Simulation summary

Al₂RaTe₄ (space group No. 125) | r2SCAN+rVV10 | formation energy per atom -1.04 eV/atom